Computed values

optB88-vdW gives a Cd-for-Al substitution in AlPd$_{3}$Pt$_{4}$ in C2/m (1 in 4) (remark: doubtful: it includes the strain energy of another functional's geometry) a substitution energy of 2.24 eV.